First-principles data

## nickel trialuminide (NiAl3) (No. 65)
r2SCAN results
density of electronic states g(E) within roughly 0.4 eV on either side of the Fermi level: 0.406 states/eV per atom

## TaWS3Se (No. 156)
optB88-vdW results
density of electronic states g(E) within roughly 0.4 eV on either side of the Fermi level: 0.345 states/eV per atom

## TaNb3AsP3 (No. 8), point defect Ge_P (site 3 of 3), 1 out of 9
r2SCAN results
density of electronic states g(E) within roughly 0.4 eV on either side of the Fermi level: 0.269 states/eV per atom

## Pd2SiGe (No. 26), point defect Bi_Ge, dopant: Bi, 25%
PBEsol results
density of electronic states g(E) within roughly 0.4 eV on either side of the Fermi level: 0.317 states/eV per atom